Simulation summary

formula, case, theory, remark, result
reaction CH3C* → CH3* + C* on Si-terminated hexagonal MoSi2(10-11), -, r2SCAN+rVV10//rev-vdW-DF2, not checked against measurements, reaction energy (each species adsorbed separately) -0.19 eV
Ru(C6H6)(tmm) adsorbed on Ru(0001), tmm: trimethylenemethane, rev-vdW-DF2, -, zero-point energy change on adsorption -0.07 eV; net Bader charge on the adsorbate -0.01 e; work function change on adsorption (one adsorbate per 1.59 nm²) -1.00 eV; highest harmonic wavenumber of the adsorbate 3121 cm-1